First-principles data

Task: estimate the r²SCAN result for chlorine substituted for scandium at the symmetrical Σ11 (113)[1-10] tilt boundary in Al3Sc with the L1_2 structure (one solute per 1.11 nm² of GB, occupying the Sc site that is most compressed) (remark: not checked against measurements).
Answer: E_seg relative to a substitutional site in bulk Al3Sc (negative if bound) 0.42 eV